First-principles data

- (CH₃)₃CN adlayer on the Si-terminated NbSi₂(10-12) surface, 2.05 nm² of surface per periodic cell: RPBE//rev-vdW-DF2 (remark: not checked against measurements) mean formation energy per adsorbate (3.9 per nm², against CH4(g), NH3(g) and H2(g)) 4.30 eV
- CH₃C/Rh(211), 1.07 nm² of surface per periodic cell: r²SCAN+rVV10//rev-vdW-DF2 (remark: the surface itself rearranges; a forced packing, past saturation; the slab's lower magnetic state isn't used) mean formation energy per adsorbate (13.1 per nm², against CH4(g) and H2(g)) 2.73 eV
- SiCl/Mo(111), 1.2 nm² of surface per periodic cell: optB88-vdW//rev-vdW-DF2 mean formation energy per adsorbate (0.8 per nm², against SiH4(g), HCl(g) and H2(g)) -2.59 eV, mean formation energy per adsorbate (5.8 per nm², against SiH4(g), HCl(g) and H2(g)) -2.96 eV, mean formation energy per adsorbate (6.7 per nm², against SiH4(g), HCl(g) and H2(g)) -2.78 eV, mean formation energy per adsorbate (7.5 per nm², against SiH4(g), HCl(g) and H2(g)) -2.68 eV, mean formation energy per adsorbate (10.0 per nm², against SiH4(g), HCl(g) and H2(g)) -2.29 eV, mean formation energy per adsorbate (10.8 per nm², against SiH4(g), HCl(g) and H2(g)) -2.17 eV
- an adlayer of atomic I on Al-terminated γ-TiAl(110), 1.37 nm² cell: RPBE//rev-vdW-DF2 (remark: not checked against measurements; the surface itself rearranges) mean formation energy per adsorbate (4.4 per nm², against I2(g)) -1.11 eV, mean formation energy per adsorbate (5.1 per nm², against I2(g)) -1.06 eV, mean formation energy per adsorbate (6.6 per nm², against I2(g)) -1.04 eV, mean formation energy per adsorbate (7.3 per nm², against I2(g)) -0.95 eV
- C/CoSi₂(110) adlayer system with atomic C on the mixed Co/Si termination, 1.21 nm² of surface per periodic cell: rev-vdW-DF2 (remark: not checked against measurements; the surface itself rearranges; lies above a mixture of thinner and denser layers in rev-vdW-DF2) mean formation energy per adsorbate (4.9 per nm², against CH4(g) and H2(g)) 2.48 eV
- an adlayer of (CH3)3CN on Mo/Si-terminated tetragonal MoSi2(110), 1.61 nm² cell: optB88-vdW//rev-vdW-DF2 (remark: not checked against measurements; a forced packing, past saturation) mean formation energy per adsorbate (3.7 per nm², against CH4(g), NH3(g) and H2(g)) 2.13 eV
- SiCl/Ni(111), 0.85 nm² of surface per periodic cell: optB88-vdW//rev-vdW-DF2 (remark: not checked against measurements) mean formation energy per adsorbate (9.4 per nm², against SiH4(g), HCl(g) and H2(g)) -1.97 eV, mean formation energy per adsorbate (10.6 per nm², against SiH4(g), HCl(g) and H2(g)) -1.79 eV
- H/CoSi(100) adlayer system with atomic H on the mixed Co/Si termination, 1.17 nm² of surface per periodic cell: optB88-vdW//rev-vdW-DF2 (remark: not checked against measurements) mean formation energy per adsorbate (20.5 per nm², against H2(g)) -0.09 eV
- adlayer of CoCp on Al/Co-terminated CoAl(110), 1.6 nm² of surface per periodic cell: rev-vdW-DF2 (remark: not checked against measurements; a forced packing, past saturation; the program warned about an electronic state) mean formation energy per adsorbate (5.0 per nm², against Co(s), CH4(g) and H2(g)) 5.97 eV
- SiCl/Ru(0001), 1.02 nm² of surface per periodic cell: r²SCAN+rVV10//rev-vdW-DF2 (remark: at best metastable in rev-vdW-DF2) mean formation energy per adsorbate (12.8 per nm², against SiH4(g), HCl(g) and H2(g)) -1.89 eV
- OH-covered Si-terminated C54-TiSi₂(111), 1.36 nm² of surface per periodic cell: rev-vdW-DF2 (remark: not checked against measurements; the surface itself rearranges; lies above a mixture of thinner and denser layers in rev-vdW-DF2) mean formation energy per adsorbate (2.2 per nm², against H2O(g) and H2(g)) -0.99 eV, mean formation energy per adsorbate (4.4 per nm², against H2O(g) and H2(g)) -1.06 eV
- Ir(111) surface with a cyclopentadienyl adlayer, 1.03 nm² of surface per periodic cell: RPBE//rev-vdW-DF2 (remark: not checked against measurements) mean formation energy per adsorbate (1.0 per nm², against CH4(g) and H2(g)) 5.64 eV, mean formation energy per adsorbate (1.9 per nm², against CH4(g) and H2(g)) 5.83 eV, mean formation energy per adsorbate (2.9 per nm², against CH4(g) and H2(g)) 6.10 eV, mean formation energy per adsorbate (3.9 per nm², against CH4(g) and H2(g)) 6.71 eV
- atomic oxygen overlayer on the copper (111) surface, 0.9 nm² of surface per periodic cell: r²SCAN+rVV10//rev-vdW-DF2 (remark: the surface itself rearranges; at best metastable in rev-vdW-DF2; may be too high, as it was run without spin; may be far too high, as forms that rebuild the surface were set aside) mean formation energy per adsorbate (10.0 per nm², against O2(g)) -1.49 eV
- an adlayer of dmap on Si-terminated NiSi2(111), 1.15 nm² cell, dmap: 1-dimethylamino-2-propoxide: optB88-vdW//rev-vdW-DF2 (remark: not checked against measurements; the surface itself rearranges; a forced packing, past saturation) mean formation energy per adsorbate (6.1 per nm², against CH4(g), H2O(g), NH3(g) and H2(g)) 4.63 eV
- SiF on NiSi(111) with mixed Ni/Si termination, 1.16 nm² of surface per periodic cell: r²SCAN+rVV10//rev-vdW-DF2 (remark: not checked against measurements; at best metastable in rev-vdW-DF2; lies above a mixture of thinner and denser layers in rev-vdW-DF2) mean formation energy per adsorbate (12.1 per nm², against HF(g), SiH4(g) and H2(g)) -1.29 eV
- layer of adsorbed NH₂ on the Si-terminated IrSi(011) slab (axes labelled so that b < a < c), 1.57 nm² of surface per periodic cell: RPBE//rev-vdW-DF2 (remark: not checked against measurements; the surface itself rearranges; at best metastable in rev-vdW-DF2) mean formation energy per adsorbate (15.3 per nm², against NH3(g) and H2(g)) 0.83 eV